* rhombohedral MnLi2TeO6 (R3, no. 146): DFT-PBE largest site-resolved magnetic moment 2.37 μB, magnetisation μ0M 0.36 T, energetic preference for ferromagnetism over the lowest-lying alternative ordering 0.0 meV per magnetic atom
* EuBrCl (Pnma): DFT-PBE largest site-resolved magnetic moment 6.87 μB, magnetisation μ0M 0.99 T, energetic preference for ferromagnetism over the lowest-lying alternative ordering 2 meV per magnetic atom